{"formula": "ZrNbCrN3", "sg": "Imm2", "xc": "DFT (PBEsol)", "density of states within about 0.2 eV of the Fermi level [states/eV per atom]": 0.455, "spin polarisation near the Fermi level [%]": 6.48, "largest spin moment on one atom [μB]": 2.284}
{"formula": "CdMnO2", "sg": "P4/mmm", "xc": "SCAN", "remark": "not the ground state", "density of states within about 0.2 eV of the Fermi level [states/eV per atom]": 0.053, "spin polarisation near the Fermi level [%]": 87.56, "largest spin moment on one atom [μB]": 4.578}
{"formula": "Al2Cu", "sg": "P-3m1", "xc": "DFT (PBEsol)", "density of states within about 0.2 eV of the Fermi level [states/eV per atom]": 0.226, "mean Fermi velocity [10⁵ m/s]": 10.58}
{"formula": "C2VZr", "sg": "P4/nmm", "xc": "DFT (r2SCAN)", "remark": "doubtful", "density of states within about 0.2 eV of the Fermi level [states/eV per atom]": 0.472}
{"formula": "Sr2Hg4TlIn", "sg": "R-3m", "case": "-1.2% uniaxial strain along [0001]", "xc": "DFT (LDA)", "density of states within about 0.2 eV of the Fermi level [states/eV per atom]": 0.481}
{"formula": "CdSnTe2", "sg": "P4mm", "xc": "DFT (LDA)", "density of states within about 0.2 eV of the Fermi level [states/eV per atom]": 0.491, "mean Fermi velocity [10⁵ m/s]": 4.641}
{"formula": "Ta3Zn", "sg": "Pmm2", "xc": "DFT (PBE)", "density of states within about 0.2 eV of the Fermi level [states/eV per atom]": 0.897, "mean Fermi velocity [10⁵ m/s]": 3.005}
{"formula": "GaInNSb", "sg": "R3m", "case": "+2.4% (0001) biaxial strain", "xc": "r²SCAN+D3(BJ)", "density of states within about 0.2 eV of the Fermi level [states/eV per atom]": 0.163}
{"formula": "In4Te", "sg": "P-421c", "xc": "DFT (PBE)", "density of states within about 0.2 eV of the Fermi level [states/eV per atom]": 0.517}
{"formula": "RhP4", "sg": "Immm", "xc": "DFT (LDA)", "density of states within about 0.2 eV of the Fermi level [states/eV per atom]": 0.326}
{"formula": "Ca3TiCAs2", "sg": "P-6m2", "xc": "PW91", "density of states within about 0.2 eV of the Fermi level [states/eV per atom]": 1.052}
{"formula": "HfSi2Ti", "sg": "Pmc21", "case": "+1.5% (001) biaxial strain", "xc": "DFT (r2SCAN)", "density of states within about 0.2 eV of the Fermi level [states/eV per atom]": 0.254}